[LAK on r²SCAN geometries] amorphous Ga-Zn-O with Ga:Zn = 1:2, O atom (neighbours Ga at 1.85 Å (which has 4 O), Ga at 1.90 Å (3 O), Zn at 1.94 Å (5 O); 3.06 Å from the defect) at an O vacancy (charge +1; the missing O was bonded to 1 Ga and 3 Zn; nearest metals Ga at 2.0 Å, Zn at 2.2 Å, Zn at 2.3 Å, Zn at 2.7 Å and Zn at 3.3 Å) (remark: a learned potential made the glass; this form is never the stable one in HSE06): integrated s spin density within the atom's PAW sphere = 0.007 electrons, p spin population ρp inside the atom's PAW sphere = 0.048 electrons
[HSE06 on r²SCAN geometries] amorphous In-Zn-O with In:Zn = 1:3, O atom (neighbours Zn at 2.03 Å (which has 4 O), In at 2.11 Å (5 O), Zn at 2.12 Å (4 O), Zn at 2.18 Å (5 O); 2.48 Å from the defect) at interstitial H (charge 0; as H on metal; nearest metals Zn at 1.9 Å, Zn at 2.2 Å, Zn at 2.7 Å, Zn at 2.7 Å and Zn at 2.9 Å) (remark: a learned potential made the glass; this form is never the stable one in HSE06): integrated s spin density within the atom's PAW sphere = 0.003 electrons, p spin population ρp inside the atom's PAW sphere = 0.059 electrons
[LAK on r²SCAN geometries] amorphous mixed oxide of indium, gallium and zinc in the atomic proportions 1:3:2, Ga atom (neighbours O at 1.85, 1.86 and 1.87 Å; nearest metal Zn at 2.74 Å; 2.48 Å from the defect) with the most spin in its sphere at an O vacancy holding one H (charge 0; as H on metal; the missing O was bonded to 3 Ga; nearest metals Ga at 1.9 Å, Ga at 1.9 Å, Ga at 2.5 Å, Ga at 3.3 Å and Ga at 3.3 Å) (remark: a learned potential made the glass; this form is never the stable one in HSE06): integrated s spin density within the atom's PAW sphere = 0.091 electrons, p spin population ρp inside the atom's PAW sphere = 0.097 electrons, local d spin magnetization in the PAW sphere = 0.010 electrons
[LAK on r²SCAN geometries] amorphous In-Ga-O with In:Ga = 1:2, In atom (neighbours O at 2.12, 2.13, 2.18, 2.21, 2.29 and 2.39 Å; nearest metal Ga at 3.25 Å; 4.34 Å from the defect) at interstitial H (charge 0; as H on metal; nearest metals Ga at 2.1 Å, Ga at 2.5 Å, In at 2.5 Å, Ga at 2.6 Å and Ga at 3.1 Å) (remark: a learned potential made the glass; this form is never the stable one in HSE06): integrated s spin density within the atom's PAW sphere = 0.001 electrons, p spin population ρp inside the atom's PAW sphere = 0.002 electrons, local d spin magnetization in the PAW sphere = 0.001 electrons
[r²SCAN] amorphous In-Ga-Zn oxide (In:Ga:Zn = 2:3:1), In atom (neighbours O at 2.07, 2.13, 2.13, 2.19 and 2.48 Å; nearest metal Ga at 3.09 Å; 4.04 Å from the defect) at an O vacancy holding two H (charge +1; as H2; the missing O was bonded to 1 In, 2 Ga and 1 Zn; nearest metals Ga at 2.1 Å, Ga at 2.3 Å, In at 2.4 Å, Zn at 2.8 Å and Ga at 3.4 Å) (remark: a learned potential made the glass; this form is never the stable one in HSE06): integrated s spin density within the atom's PAW sphere = 0.003 electrons, p spin population ρp inside the atom's PAW sphere = 0.000 electrons, local d spin magnetization in the PAW sphere = 0.000 electrons
[r²SCAN] amorphous mixed oxide of indium, gallium and zinc in the atomic proportions 3:1:2, Zn atom (neighbours O at 1.92, 1.92 and 2.00 Å; nearest metal Ga at 2.88 Å; 2.09 Å from the defect) at an O vacancy (charge +1; the missing O was bonded to 1 In and 2 Zn; nearest metals In at 2.0 Å, Zn at 2.1 Å, Zn at 2.2 Å, In at 3.3 Å and Ga at 3.5 Å) (remark: a learned potential made the glass; this form is never the stable one in HSE06): integrated s spin density within the atom's PAW sphere = 0.014 electrons, p spin population ρp inside the atom's PAW sphere = 0.023 electrons, local d spin magnetization in the PAW sphere = 0.009 electrons
[LAK on r²SCAN geometries] low-density amorphous structure of InGaZnO4 at 4.75 grams per cubic centimetre, Zn atom (neighbours O at 1.89, 2.08, 2.10 and 2.13 Å; nearest metal Zn at 3.02 Å; 4.87 Å from the defect) at an O vacancy (charge +1; the missing O was bonded to 2 In and 1 Zn; nearest metals In at 2.0 Å, In at 2.5 Å, Zn at 2.7 Å, Ga at 3.3 Å and In at 3.6 Å) (remark: a learned potential made the glass; this form is never the stable one in HSE06): integrated s spin density within the atom's PAW sphere = 0.003 electrons, p spin population ρp inside the atom's PAW sphere = 0.002 electrons, local d spin magnetization in the PAW sphere = 0.001 electrons
[HSE06 on r²SCAN geometries] amorphous In-Ga-Zn oxide (In:Ga:Zn = 2:1:1), In atom (neighbours O at 2.12, 2.16, 2.17 and 2.26 Å; nearest metal In at 3.16 Å; 1.87 Å from the defect) with the most spin in its sphere at an O vacancy (charge +1; the missing O was bonded to 2 In and 1 Ga; nearest metals In at 1.9 Å, Ga at 2.2 Å, In at 2.2 Å, Zn at 3.8 Å and In at 3.9 Å) (remark: a learned potential made the glass; this form is never the stable one in HSE06): integrated s spin density within the atom's PAW sphere = 0.135 electrons, p spin population ρp inside the atom's PAW sphere = 0.099 electrons, local d spin magnetization in the PAW sphere = 0.002 electrons
[HSE06 on r²SCAN geometries] amorphous In-Ga-O with In:Ga = 1:1, Ga atom (neighbours O at 1.87, 1.88 and 1.91 Å; nearest metal Ga at 3.19 Å; 1.82 Å from the defect) with the most spin in its sphere at an O vacancy (charge +1; the missing O was bonded to 3 In and 1 Ga; nearest metals Ga at 1.8 Å, In at 2.3 Å, In at 2.6 Å, In at 2.7 Å and Ga at 3.6 Å) (remark: a learned potential made the glass; this form is never the stable one in HSE06): integrated s spin density within the atom's PAW sphere = 0.124 electrons, p spin population ρp inside the atom's PAW sphere = 0.099 electrons, local d spin magnetization in the PAW sphere = 0.009 electrons
[r²SCAN] amorphous In-Zn-O with In:Zn = 5:1, In atom (neighbours O at 2.10, 2.15, 2.18 and 2.19 Å; nearest metal In at 3.15 Å; 2.02 Å from the defect) with the most spin in its sphere at an O vacancy (charge +1; the missing O was bonded to 3 In; nearest metals In at 2.0 Å, In at 2.0 Å, In at 2.3 Å, Zn at 3.4 Å and Zn at 3.5 Å) (remark: a learned potential made the glass; it may ionize in a larger cell; this form is never the stable one in HSE06): integrated s spin density within the atom's PAW sphere = 0.088 electrons, p spin population ρp inside the atom's PAW sphere = 0.054 electrons, local d spin magnetization in the PAW sphere = 0.003 electrons
[r²SCAN] amorphous mixed oxide of indium, gallium and zinc in the atomic proportions 3:1:1, Ga atom (neighbours O at 1.85, 1.87 and 1.88 Å; nearest metal In at 3.25 Å; 1.88 Å from the defect) with the most spin in its sphere at an O vacancy (charge +1; the missing O was bonded to 2 In and 1 Ga; nearest metals Ga at 1.9 Å, In at 2.2 Å, In at 2.6 Å, In at 3.5 Å and In at 3.7 Å) (remark: a learned potential made the glass; it may ionize in a larger cell; this form is never the stable one in HSE06): integrated s spin density within the atom's PAW sphere = 0.114 electrons, p spin population ρp inside the atom's PAW sphere = 0.077 electrons, local d spin magnetization in the PAW sphere = 0.003 electrons
[HSE06 on r²SCAN geometries] amorphous Ga2O3, Ga atom (neighbours O at 1.82, 1.83 and 1.83 Å; nearest metal Ga at 2.61 Å; 4.83 Å from the defect) with the most spin in its sphere at an O vacancy holding one H (charge 0; as H on metal; the missing O was bonded to 3 Ga; nearest metals Ga at 1.7 Å, Ga at 1.8 Å, Ga at 2.4 Å, Ga at 3.0 Å and Ga at 3.2 Å) (remark: a learned potential made the glass; this form is never the stable one in HSE06): integrated s spin density within the atom's PAW sphere = 0.062 electrons, p spin population ρp inside the atom's PAW sphere = 0.098 electrons, local d spin magnetization in the PAW sphere = 0.016 electrons
[r²SCAN] amorphous In-Ga-Zn oxide (In:Ga:Zn = 3:2:1), O atom (neighbours Ga at 1.99 Å (which has 5 O), In at 2.08 Å (5 O), In at 2.13 Å (5 O), In at 2.63 Å (6 O); 2.96 Å from the defect) at an O vacancy (charge +1; the missing O was bonded to 1 In, 1 Ga and 1 Zn; nearest metals In at 2.2 Å, Ga at 2.5 Å, Zn at 2.6 Å, Zn at 2.7 Å and In at 3.4 Å) (remark: a learned potential made the glass; it may ionize in a larger cell; this form is never the stable one in HSE06): integrated s spin density within the atom's PAW sphere = 0.006 electrons, p spin population ρp inside the atom's PAW sphere = 0.023 electrons
[LAK on r²SCAN geometries] amorphous mixed oxide of indium, gallium and zinc in the atomic proportions 1:3:6, Zn atom (neighbours O at 1.91, 2.04 and 2.08 Å; nearest metal Zn at 2.58 Å; 2.01 Å from the defect) with the most spin in its sphere at an O vacancy holding one H (charge 0; as H on metal; the missing O was bonded to 4 Zn; nearest metals Zn at 2.0 Å, Zn at 2.0 Å, Zn at 2.0 Å, Zn at 2.2 Å and Zn at 3.2 Å) (remark: a learned potential made the glass; it may ionize in a larger cell; this form is never the stable one in HSE06): integrated s spin density within the atom's PAW sphere = 0.094 electrons, p spin population ρp inside the atom's PAW sphere = 0.068 electrons, local d spin magnetization in the PAW sphere = -0.001 electrons
[LAK on r²SCAN geometries] amorphous mixed oxide of indium, gallium and zinc in the atomic proportions 10:1:1, O atom (neighbours Ga at 1.87 Å (which has 4 O), In at 2.07 Å (5 O), In at 2.09 Å (3 O); 3.29 Å from the defect) at an O vacancy (charge +1; the missing O was bonded to 3 In; nearest metals In at 1.7 Å, In at 2.2 Å, In at 2.3 Å, In at 3.2 Å and In at 3.6 Å) (remark: a learned potential made the glass; this form is never the stable one in HSE06): integrated s spin density within the atom's PAW sphere = 0.004 electrons, p spin population ρp inside the atom's PAW sphere = 0.050 electrons
[HSE06 on r²SCAN geometries] amorphous mixed oxide of indium, gallium and zinc in the atomic proportions 1:1:4, H atom (neighbours Zn at 1.77 Å (which has 4 O), In at 1.94 Å (4 O), Zn at 1.95 Å (3 O); nearest O at 2.54 and 2.61 Å) at an O vacancy holding two H (charge +1; as two H on metals; the missing O was bonded to 2 In and 2 Zn; nearest metals Zn at 2.0 Å, In at 2.0 Å, Zn at 2.2 Å, In at 2.9 Å and Ga at 3.0 Å) (remark: a learned potential made the glass; the structure isn't a minimum in HSE06; this form is never the stable one in HSE06): integrated s spin density within the atom's PAW sphere = 0.017 electrons